Simulation summary

orthorhombic intermetallic Zr$_3$Mg (Pmmm), cell parameters taken from Zr$_3$Zn by HISS -> lowest zone-center optical phonon frequency (negative if imaginary) 123.2 cm⁻¹
Li₂RbTeF (#123) by SevenNet-0 (machine-learned potential) -> lowest zone-center optical phonon frequency (negative if imaginary) -170.6 cm⁻¹
α-SnO (P4/nmm), -3% uniaxial strain along [110], other dimensions held by r2SCAN+D3(BJ) -> lowest zone-center optical phonon frequency (negative if imaginary) 116.9 cm⁻¹
Mg3Nd (Fm-3m) by DFT (PBEsol) -> lowest zone-center optical phonon frequency (negative if imaginary) 164.1 cm⁻¹
monoclinic ordered In$_{0.5}$Al$_{0.5}$S (C2/m) by DFT (r2SCAN) -> lowest zone-center optical phonon frequency (negative if imaginary) 49.24 cm⁻¹
rhombohedral MgCN$_2$ (R$\bar{3}$m) by DFT (r2SCAN) -> lowest zone-center optical phonon frequency (negative if imaginary) 260.6 cm⁻¹, relative permittivity ε$_r$ (electronic contribution, averaged over directions) 3.208, directionally averaged long-wavelength refractive index 1.791, optical anisotropy Δn (n$_e$ − n$_o$) 0.505
TaTiSi (I4/mmm) by DFT (PBEsol) -> lowest zone-center optical phonon frequency (negative if imaginary) 101.3 cm⁻¹
cubic intermetallic MoNi$_3$ (Pm$\bar{3}$n) by PET-OMat-S (machine-learned potential) -> lowest zone-center optical phonon frequency (negative if imaginary) 109.2 cm⁻¹
ZrHfSe2Te2 (P2/m) by rev-vdW-DF2 -> lowest zone-center optical phonon frequency (negative if imaginary) 58.84 cm⁻¹
rhombohedral FrBaF$_3$ (francium barium fluoride) (R3c) by hybrid DFT (HSE06) -> lowest zone-center optical phonon frequency (negative if imaginary) 26.80 cm⁻¹
monoclinic ZrSnPtTe$_6$ (zirconium tin platinum telluride) (Cm) by rVV10 -> lowest zone-center optical phonon frequency (negative if imaginary) 38.64 cm⁻¹
monoclinic Ca$_6$Se$_3$O$_2$ (C2/m) by vdW-DF2 -> lowest zone-center optical phonon frequency (negative if imaginary) 37.10 cm⁻¹